{"formula": "uncovered (110) face of tantalum", "case": "surface Ta atom (bonded to H and 10 Ta, and to Si and I of the adsorbate; 0.2 Å above the adsorbate-free surface's top heavy atom) beside reacted SiH2I2 (split into SiH (on Ta), H (on Ta) and 2 × I (on Ta)), at a coverage of 0.81/nm²", "xc": "r²SCAN+rVV10", "remark": "other products may be lower", "bond length Ta-H [Å]": 2.03, "shortest bond length Ta-Ta [Å]": 2.81, "longest bond length Ta-Ta [Å]": 3.39, "bond length Ta-Si (to the adsorbate) [Å]": 2.90, "bond length Ta-I (to the adsorbate) [Å]": 3.02}
{"formula": "bare θ-TaN(0001), ending in Ta", "case": "surface Ta atom (bonded to H and 3 N; level with the adsorbate-free surface's top heavy atom; one of 2 alike) beside reacted EtSH (split into C2H5 (on Ta), S (on Ta) and H (on Ta)), coverage 1.12 per nm²", "xc": "r²SCAN+rVV10", "remark": "the surface is metastable, as it has a lower form; other products may be lower", "bond length Ta-H [Å]": 1.98, "shortest bond length Ta-N [Å]": 2.21, "longest bond length Ta-N [Å]": 2.25}